r2SCAN+SOC run on Mg2Si (Pnma) finished: density of states within about 0.4 eV of the Fermi level = 0.169 states/eV per atom
mTASK run on Zr3Nb5C4N4 (P1) finished: density of states within about 0.4 eV of the Fermi level = 0.274 states/eV per atom
r2SCAN+rVV10 run on TiMoSe2Te2 (No. 156), S_Se (site 4 of 4), 1/12 substitution finished: density of states within about 0.4 eV of the Fermi level = 0.404 states/eV per atom
DFT (PBEsol) run on Sr2Rh4Sn3Bi (No. 115), V_Sn (q = 0) (5-fold site), supercell size: 30 atoms finished: density of states within about 0.4 eV of the Fermi level = 0.569 states/eV per atom
HSE06 hybrid DFT run on Ca2Pt2GaSn3 (No. 8), Ca_Pt (q = 0) (next to 3 Ca, 2 Ga and 4 Sn), supercell size: 32 atoms finished: density of states within about 0.4 eV of the Fermi level = 0.308 states/eV per atom
rev-vdW-DF2 run on Sn4S4Se3Te (No. 6) finished: density of states within about 0.4 eV of the Fermi level = 0.123 states/eV per atom
HSEsol run on Ta2Nb9 (No. 12) finished: density of states within about 0.4 eV of the Fermi level = 1.187 states/eV per atom
r2SCAN+SOC run on TaNbC2 (No. 129), Nb_Ta (q = 0), supercell size: 32 atoms finished: density of states within about 0.4 eV of the Fermi level = 0.326 states/eV per atom
HSE06 hybrid DFT run on Ti5Ge3 (P63/mcm), Nb substituting for Ti (8-fold site), 1 in 20 finished: density of states within about 0.4 eV of the Fermi level = 0.430 states/eV per atom
HSE06 hybrid DFT run on Al4Zr2C5 (No. 166), B_C (next to 5 Al), 1/15 substitution finished: density of states within about 0.4 eV of the Fermi level = 0.165 states/eV per atom
r2SCAN meta-GGA run on L12 PdCu3, Ir_Cu, 1/24 substitution finished: density of states within about 0.4 eV of the Fermi level = 0.406 states/eV per atom
DFT-LDA run on ZrWMo2S8 (No. 156) finished: density of states within about 0.4 eV of the Fermi level = 0.151 states/eV per atom